First-principles data

When rutile GeO2 (space group P42/mnm) is calculated with r2SCAN, the energy per atom referenced to the P21/c structure is -73.74 meV atom⁻¹.